First-principles data

When a vacancy of C next to a vacancy of Si in 3C-SiC in F-43m (3C polytype, charge +1, spin 3/2, about C3v symmetry) is calculated with PBEsol on HSE06 geometries (remark: such values missed their lab check; a state with opposed spins is lower; not HSE06's ground state; not corrected for spin contamination), the spin-spin dipolar zero-field splitting parameter D is 1214 MHz and the magnitude of the zero-field splitting parameter E (spin-spin contribution only) is 0.00 MHz.